First-principles data

diamond cubic Si (space group Fd-3m), Au on Si's site next to Ge on Si's site, net spin 2 μB at charge +1 and 3 μB at charge 0; HISS (remark: the spin is unsure); mass-weighted displacement ΔQ between the charge states (+1/0) 1.52 amu^½ Å; largest displacement of an atom between the charge states (+1/0) 0.07 Å
rutile tin dioxide, substitutional Os on the Sn site, net spin 0 μB at charge +2 and 1 μB at charge +1, in a metastable form at charge +1; DD-r2SCAN (remark: a lower electronic state was found); mass-weighted displacement ΔQ between the charge states (+2/+1) 1.77 amu^½ Å; largest displacement of an atom between the charge states (+2/+1) 0.11 Å